DFT results

amorphous InGaZnO4 generated with a cooling rate of 270 K/ps, Zn atom (neighbours O at 2.01, 2.06, 2.07, 2.10 and 2.46 Å; nearest metal In at 3.05 Å; 1.76 Å from the defect) at an O vacancy (charge +1; the missing O was bonded to 2 In and 2 Zn; nearest metals Zn at 1.8 Å, In at 2.0 Å, Zn at 2.1 Å, In at 2.4 Å and Ga at 3.4 Å) by r2SCAN meta-GGA (remark: not checked against measurements; a learned potential made the glass; it may ionize in a larger cell; the isotropic part lacks core polarization; this form is never the stable one in HSE06) => ⁶⁷Zn Fermi contact coupling constant 67.4 MHz, principal ⁶⁷Zn hyperfine coupling constant of smallest magnitude 63.0 MHz, intermediate-magnitude principal value of the ⁶⁷Zn hyperfine tensor 66.3 MHz, ⁶⁷Zn HFC tensor principal value of greatest magnitude 72.9 MHz